Computed values

Mo$_2$InCsO$_8$ in P$\bar{3}$m1 by r2SCAN → number of electrons in occupied 5p states per Cs atom 6.0, normalized first moment of the occupied Cs 5p projected density of states about the VBM -5.30 eV, number of electrons in occupied 5s states per In atom 0.5, normalized first moment of the occupied In 5s projected density of states about the VBM -5.35 eV, number of electrons in occupied 5p states per In atom 0.7, normalized first moment of the occupied In 5p projected density of states about the VBM -3.57 eV
C$_{14}$H$_{19}$NO in Pc by HSE06 → computed E$_g$^dir 5.27 eV, computed band-gap energy (incl. SOC) 5.14 eV
VSe$_2$Br$_2$ in P$\bar{1}$ by r²SCAN+rVV10 → V/N 25 Å³ per atom
PuLiCsCl$_6$ in P$\bar{3}$1c by r²SCAN+rVV10 → Pu-projected spin moment magnitude from a calculation with spin-orbit coupling 3.67 μ_B, spin contribution to the total magnetic moment with SOC 3.86 μB per formula unit
Cu2GaAlS4 in I-4 by r2SCAN → V$_{zz}$ at the Ga nucleus -0.61 ×10²¹ V/m², EFG asymmetry parameter η at the Ga site 0.00, Ga NQCC (absolute value) 2.52 MHz, maximum gallium nuclear quadrupole resonance (NQR) frequency 1.26 MHz, V$_{zz}$ at the Al nucleus -0.165 ×10²¹ V/m², EFG asymmetry parameter η at the Al site 0.00
Ta$_2$Zr in Fd$\bar{3}$m by r2SCAN → saturation magnetization 0.18 T, Fermi-level spin polarization -30 %
Ir$_2$FeTa in P4/mmm by r2SCAN → net spin moment 0.0 μB/atom
K$_2$PdS$_2$O$_8$ in P$\bar{1}$ by HSE06 → computed energy gap 3.7 eV
NbNiTeSe in Pmna by r²SCAN+rVV10 → interband part of Im ε(ω) at a photon energy of 0.5 eV 29, interband part of Im ε(ω) at a photon energy of 0.75 eV 13, interband part of Im ε(ω) at a photon energy of 1 eV 12, interband part of Im ε(ω) at a photon energy of 1.25 eV 13, interband part of Im ε(ω) at a photon energy of 1.5 eV 13, interband part of Im ε(ω) at a photon energy of 2 eV 15
FeSr$_2$GeO$_6$ in Fm$\bar{3}$m by HSE06 → largest magnitude of the magnetisation integrated over one Fe-centred atomic sphere 3.61 μ_B
GaHf$_4$N$_2$ in Cmcm by r2SCAN → number of electrons in occupied 5d states per Hf atom 2.8, DOS-weighted average of E − E$_F$ over occupied Hf 5d states -3.05 eV, number of electrons in occupied 4s states per Ga atom 1.1, DOS-weighted average of E − E$_F$ over occupied Ga 4s states -7.44 eV, number of electrons in occupied 4p states per Ga atom 2.5, DOS-weighted average of E − E$_F$ over occupied Ga 4p states -2.89 eV
SnPtRhSc in F$\bar{4}$3m by r2SCAN → orbital-resolved DOS at E$_F$ for Sc 3d (eV⁻¹ per Sc atom) 0.40, orbital-resolved DOS at E$_F$ for Rh 4d (eV⁻¹ per Rh atom) 0.79, orbital-resolved DOS at E$_F$ for Pt 5d (eV⁻¹ per Pt atom) 0.36, orbital-resolved DOS at E$_F$ for Sn 5s (eV⁻¹ per Sn atom) 0.074, orbital-resolved DOS at E$_F$ for Sn 5p (eV⁻¹ per Sn atom) 0.39